{"formula": "ReRh2Ti3", "sg": "P4/mmm, no. 123", "xc": "DFT (r2SCAN)", "mean Bader charge (Ti) [e]": 1.44, "mean Bader charge (Re) [e]": -1.51, "mean Bader charge (Rh) [e]": -1.40}
{"formula": "Cu2MgNi", "sg": "P4/mmm, no. 123", "xc": "DFT (r2SCAN)", "mean Bader charge (Mg) [e]": 1.58, "mean Bader charge (Ni) [e]": -0.61, "mean Bader charge (Cu) [e]": -0.49}